compound  case  theory  remark  result
amorphous SiO2 with 4.1 OH/nm²  reaction O-H* + (O)2BCl* → (O)3B* + HCl (later ligand exchange; following O-H* + BCl3 → O-BCl2* + HCl and then O-H* + O-BCl2* → (O)2BCl* + HCl; the grafted B is bonded to two O of the surface), 1.45 nm² surface cell  transition-state theory on ωB97M-V//r2SCAN+rVV10  r2SCAN+rVV10 missed its lab check on barriers; may be largely strain; one patch of a glass that a learned potential made  lg(k/s⁻¹), path start → TS, at 100 °C -12.7; lg(k/s⁻¹), path start → TS, at 200 °C -7.4; lg(k/s⁻¹), path start → TS, at 300 °C -4.0; lg(k/s⁻¹), path start → TS, at 400 °C -1.6
clean Si(001)-2x1, rebonded SB-stepped  reaction AsH3(g) → AsH2* + H* (dissociative adsorption) at the two atoms of the upper terrace's last dimer (bare Si and bare Si), 4.73 nm² surface cell  transition-state theory on r2SCAN+rVV10  this method missed its lab check on barriers; the steps were kept buckled, though a level form with spins is lower in some methods  log10(k/s⁻¹) from the adsorbed state at 800 °C 10.6; log10(k/s⁻¹) from the adsorbed state at 1000 °C 10.9
β-Si3N4(0001) terminated with 6.0 NH2 and 6.0 NH groups per nm²  reaction N-Ti(NMe2)3* + NH3 → N-Ti(NH2)(NMe2)2* + HNMe2 (co-reactant's ligand exchange; following N-H* + Ti(NMe2)4 → N-Ti(NMe2)3* + HNMe2; the grafted Ti is bonded to one NH of the surface), 1.50 nm² surface cell  transition-state theory on ωB97M-V//r2SCAN+rVV10  r2SCAN+rVV10 missed its lab check on barriers  log10(k/s⁻¹) from the adsorbed state at 300 °C 6.3; log10(k/s⁻¹) from the adsorbed state at 400 °C 7.3
otherwise adsorbate-free Si(001)-(2×1) capped by one monolayer of Ge  reaction C(CH3)3* → H* + CH2C(CH3)2(g) (β-hydride elimination; the group's β H atom goes to a surface Ge atom that is two bonds from its site) at the two atoms of one dimer (Ge-C(CH3)3 and Ge-H), 2.36 nm² surface cell  transition-state theory on RPBE//r2SCAN+rVV10  not checked against measurements; a spin crossing wasn't calculated; a state with two lone dangling bonds may have a lower, spin-polarized form  log₁₀ of the first-order rate constant for barrier crossing at 400 °C, in s⁻¹ 0.3; log₁₀ of the first-order rate constant for barrier crossing at 600 °C, in s⁻¹ 3.3; log₁₀ of the first-order rate constant for barrier crossing at 800 °C, in s⁻¹ 5.2; log₁₀ of the first-order rate constant for barrier crossing at 1000 °C, in s⁻¹ 6.5
H-terminated Ge(111) with one H per top-layer Ge atom  reaction Ge-H* + Hf(NMe2)4 → Ge-Hf(NMe2)3* + HNMe2 (ligand exchange on a hydrogen-ended surface), 1.25 nm² surface cell  transition-state theory on r2SCAN+rVV10  not checked against measurements  log10(k/s⁻¹) from the adsorbed state at 100 °C 7.5; log10(k/s⁻¹) from the adsorbed state at 200 °C 8.5; log10(k/s⁻¹) from the adsorbed state at 300 °C 9.1; log10(k/s⁻¹) from the adsorbed state at 400 °C 9.6
hydroxylated β-Ga2O3(010) with 5.8 terminal and 5.8 bridging OH/nm²  reaction (O)2GaEt* + H2O → (O)2Ga(OH)* + C2H6 (co-reactant's ligand exchange; following O-H* + GaEt3 → O-GaEt2* + C2H6 and then O-H* + O-GaEt2* → (O)2GaEt* + C2H6; the grafted Ga is bonded to two O and two OH of the surface), 1.37 nm² surface cell  transition-state theory on RPBE//r2SCAN+rVV10  r2SCAN+rVV10 missed its lab check on barriers; a higher saddle may lie on the way; the barrier may be largely the molecule's release from another site  log10(k/s⁻¹) from the adsorbed state at 400 °C 2.1
amorphous Al2O3 with an OH coverage of 7.2 nm⁻²  etch step *Al + *OH + HF(g) + H2O(g) → *Al-F + H2O(g) + H2O(g) (HF turning OH into H2O, with H2O as the proton's relay), 1.11 nm² surface cell  transition-state theory on ωB97M-V//r2SCAN+rVV10  not checked against measurements; a lower path may exist; one patch of a glass that a learned potential made; the products lie above the transition state; the surface is metastable, as it has a lower form  log10(k/s⁻¹) from the adsorbed state at 25 °C 4.5; log10(k/s⁻¹) from the adsorbed state at 250 °C 7.9; log10(k/s⁻¹) from the adsorbed state at 600 °C 9.7